First-principles data

Ag$_2$CuSnTe$_4$ in I$\bar{4}$2m, neutral H at an interstitial site (H$_\text{i}$), 32-atom cell | r²SCAN | DOS near E$_F$ (about ±0.4 eV) 0.365 states/eV per atom
LaSc2Rh9 in C2/m | WC | DOS near E$_F$ (about ±0.4 eV) 1.028 states/eV per atom
Hf$_5$In$_3$ in Cmmm, neutral Hf monovacancy (VHf) (site 1 of 3), 32-atom cell | GGA-PBEsol | DOS near E$_F$ (about ±0.4 eV) 0.798 states/eV per atom
Pt$_4$Au$_5$ in I4/mmm, neutral H at an interstitial site (H$_\text{i}$), 27-atom cell | GGA-PBEsol | DOS near E$_F$ (about ±0.4 eV) 0.699 states/eV per atom
Zr$_2$WTi$_2$C$_5$ in R$\bar{3}$m | r²SCAN+SOC | DOS near E$_F$ (about ±0.4 eV) 0.226 states/eV per atom
Ba$_2$MgAg$_3$Sn$_4$ in P$\bar{4}$m2, neutral N at an interstitial site (N$_\text{i}$), 30-atom cell | r²SCAN+SOC | DOS near E$_F$ (about ±0.4 eV) 0.403 states/eV per atom
LiFePb$_2$O$_6$ in R3, neutral Li-on-Pb antisite (LiPb) (site 1 of 2), 40-atom cell | HSE06 (remark: doubtful: the cells may be in different spin or electronic states, so their differences needn't come from the stated change) | DOS near E$_F$ (about ±0.4 eV) 0.100 states/eV per atom | spin polarisation of the electronic states near the Fermi level -40.55 % | total magnetization of the cell 7.607 μ_B | largest local magnetic moment (spin contribution) 1.850 μ_B
MgMoRh2 in P4/mmm, Ca substituting for Mg, 1 in 8 | GAM | DOS near E$_F$ (about ±0.4 eV) 0.754 states/eV per atom
BaCaMgZn in F-43m, neutral Zn vacancy, 32-atom cell | r²SCAN+SOC | DOS near E$_F$ (about ±0.4 eV) 0.827 states/eV per atom
TiMo3Ga2C2 in P3m1, neutral Ga vacancy (next to 6 Ga and 6 Mo), 32-atom cell | mBEEF | DOS near E$_F$ (about ±0.4 eV) 0.461 states/eV per atom
YPdZn$_4$ in F$\bar{4}$3m, Hf replacing Y (HfY), 1 in 4 | r²SCAN (remark: doubtful: the cells may differ in a second way, such as a distortion that only some of them made, so their differences needn't come from the stated change) | DOS near E$_F$ (about ±0.4 eV) 0.537 states/eV per atom
Pt$_2$Si$_3$ in P6$_3$/mmc, Cd replacing Pt (CdPt), 1 in 12 | r²SCAN | DOS near E$_F$ (about ±0.4 eV) 0.262 states/eV per atom
HfZr7Pt2Cu2 in Cm | r²SCAN | DOS near E$_F$ (about ±0.4 eV) 0.705 states/eV per atom
Ag2P2O7 in C2/m, neutral O vacancy (site 3 of 3), 33-atom cell | GGA-PBEsol | DOS near E$_F$ (about ±0.4 eV) 0.305 states/eV per atom
Hf$_3$Zr$_3$CoIn$_2$ in P$\bar{6}$2m | rSCAN | DOS near E$_F$ (about ±0.4 eV) 0.971 states/eV per atom
Co$_3$Cu$_2$ in Cm | r²SCAN | DOS near E$_F$ (about ±0.4 eV) 0.747 states/eV per atom | spin polarisation of the electronic states near the Fermi level -63.88 % | largest local magnetic moment (spin contribution) 1.959 μ_B
CoFe in P$\bar{6}$m2, Ni replacing Fe (NiFe), 1 in 18 | r²SCAN+rVV10 | DOS near E$_F$ (about ±0.4 eV) 0.964 states/eV per atom | spin polarisation of the electronic states near the Fermi level -73.17 % | total magnetization of the cell 78.22 μ_B | largest local magnetic moment (spin contribution) 2.811 μ_B
TaFe$_2$Ni$_9$ in P4/mmm, neutral Ni monovacancy (VNi) (site 2 of 4), 48-atom cell | r²SCAN+rVV10 | DOS near E$_F$ (about ±0.4 eV) 0.530 states/eV per atom | spin polarisation of the electronic states near the Fermi level -47.25 % | total magnetization of the cell 41.03 μ_B | largest local magnetic moment (spin contribution) 3.323 μ_B
Hf$_2$InN in P6$_3$/mmc, Zr replacing Hf (ZrHf), 1 in 16 | r²SCAN | DOS near E$_F$ (about ±0.4 eV) 0.337 states/eV per atom
Pt$_4$GeSi in P4/mmm, Sn replacing Ge (SnGe), 1 in 4 | HSE06 | DOS near E$_F$ (about ±0.4 eV) 0.224 states/eV per atom
Au$_6$Cu$_5$In in P2/m | GGA-PBEsol | DOS near E$_F$ (about ±0.4 eV) 0.301 states/eV per atom
TiRh$_4$Zn$_2$Ge in P4/mmm, Pb replacing Ge (PbGe), 1 in 4 | HSE06 | DOS near E$_F$ (about ±0.4 eV) 0.245 states/eV per atom
Ti$_4$As$_3$ in I$\bar{4}$3d, Sc replacing Ti (ScTi), 1 in 16 | HISS | DOS near E$_F$ (about ±0.4 eV) 0.505 states/eV per atom
PdNiIn$_4$ in Fmmm, neutral interstitial In (In$_\text{i}$), 24-atom cell | GGA-PBEsol | DOS near E$_F$ (about ±0.4 eV) 0.425 states/eV per atom
HfCo$_3$Al$_2$ in P$\bar{3}$m1, Zn replacing Co (ZnCo) (next to 4 Al and 4 Hf), 1 in 18 | r²SCAN (remark: doubtful) | DOS near E$_F$ (about ±0.4 eV) 0.361 states/eV per atom | spin polarisation of the electronic states near the Fermi level 30.20 % | total magnetization of the cell 6.229 μ_B | largest local magnetic moment (spin contribution) 1.091 μ_B
W$_2$NiCuAl$_4$ in Pmmm | BLYP | DOS near E$_F$ (about ±0.4 eV) 0.480 states/eV per atom
Pt$_4$S$_3$Te$_5$ in P3m1, neutral S monovacancy (VS) (site 1 of 3), 36-atom cell | rVV10 | DOS near E$_F$ (about ±0.4 eV) 0.421 states/eV per atom
Ag$_6$TeO$_8$ in R$\bar{3}$, neutral O monovacancy (VO) (next to 1 O), 30-atom cell | mBEEF | DOS near E$_F$ (about ±0.4 eV) 0.443 states/eV per atom
TiIrCo$_4$ in F$\bar{4}$3m, Nb replacing Ti (NbTi), 25% Nb | WC | DOS near E$_F$ (about ±0.4 eV) 1.309 states/eV per atom | spin polarisation of the electronic states near the Fermi level -48.75 % | total magnetization of the cell 22.62 μ_B | largest local magnetic moment (spin contribution) 1.447 μ_B
AuCu$_5$Ga$_2$ in I4/mmm | r²SCAN | DOS near E$_F$ (about ±0.4 eV) 0.287 states/eV per atom
Pd8Sn3 in C2/m | HSE06 | DOS near E$_F$ (about ±0.4 eV) 0.296 states/eV per atom
Hf3Ti5N8 in R-3m | BEEF-vdW | DOS near E$_F$ (about ±0.4 eV) 0.398 states/eV per atom